Simulation summary

r2SCAN run on bixbyite In2O3, V_In-Mo_In associate (remark: the host may rearrange around Mo_In–v_In(+3)) finished: complex binding energy (energy released on pairing) for Mo_In[3+] + V_In[0] ⇌ (Mo_In-V_In)[3+] = 1.26 eV